Simulation summary

Mo₁₂Zn₇Cu₈O₄₈ [P1] | r²SCAN | ΔE_f -1.76 eV per atom
PuMg₃N₄ [P2/c] | r²SCAN | volume per atom 11.3 Å³/atom
NaNi2S2 [P-3m1], (0001) surface, slab: large | BEEF-vdW, on RPBE's structures | BEEF-vdW chlorine adsorption energy E_ads -2.09 eV
NbZrHf₄Si₄ [P4/m] | r²SCAN | magnetization M 0.00 μ_B/atom
ilmenite SnMgO₃, ion: O, by: vacancy, directions: 1 | a learned potential (on structures that it relaxed and DFT didn't) | ML-potential V_O hopping barrier E_mig for the easiest percolating pathway 1.21 eV
TcNb₃In₄Bi₈O₂₈(001) surface [P1] | r²SCAN (remark: may be polar) | γ_surf 0.94 J/m²
Nb₂HgPb₃O₉ [Cm], neutral missing O atom (v_O), oxygen chemical potential at its upper limit | r²SCAN | defect formation enthalpy ΔH_f 1.42 eV
AlNaTe₂ [I4/mcm] | the study of doping limits (r²SCAN, against HSE06's band edges) | n-type Fermi-level limit below E_C 0.84 eV | p-type doping limit above the VBM -0.14 eV | larger of the doping-limit offsets E_C − E_lim(n) and E_lim(p) − E_V 0.84 eV
wolframite TaInO₄ [P2/c], neutral missing O atom (v_O), oxygen chemical potential at its upper limit | r²SCAN | defect formation enthalpy ΔH_f 5.11 eV
W₂AgSbO₈ [C2/m] | r²SCAN+rVV10 | effective mass of electrons 7.48 mₑ
Mg₆SrSi₂(112) surface [P4/mmm] | r²SCAN | energy of hydrogen adsorption with the regularized-restored SCAN (r²SCAN) functional -0.50 eV | energy of sulfur adsorption with the regularized-restored SCAN (r²SCAN) functional -2.38 eV | E_ads(H) − E_ads(S) (r2SCAN) 1.88 eV
GeTeSe [P2₁/m] | r²SCAN+rVV10 | magnetization M 0.00 μ_B/atom
TaV2C [Cmcm], (041) surface | r²SCAN+rVV10 | γ_surf 3.38 J/m²
TaTe4 [P4/ncc] | r²SCAN+rVV10 | elongation of the equilibrium crystal shape 1.78 | Wulff shape flatness 1 | largest {hkl} Wulff area fraction 52 % | mean specific surface energy of the Wulff polyhedron 0.35 J/m² | formation energy E_f of 5 nm NPs -0.209 eV per atom | sphericity of the equilibrium crystal shape 0.88
Cu4CdZnSn2S8 [P-42m] | HSE | N_v*K* for holes (HSE06) 2.3 | smallest principal hole effective mass (HSE06) 0.85 mₑ | largest eigenvalue of the HSE06 hole effective mass tensor 0.93 mₑ | smallest HSE06-calculated vertical energy distance from the hole band to the next band near the VB edge 0.01 eV | assured hole complexity factor calculated with the HSE06 hybrid functional 2.3 | assured valence-band density of states effective mass at the HSE06 level 1.55 mₑ
Ba2La3Si7 [P-62m] | r²SCAN | calculated density 4.72 g/cm^3 | energy relative to the most stable decomposition products 14 meV per atom | cohesive energy per atom 4.71 eV per atom | DOS at the Fermi level 0.52 per eV per atom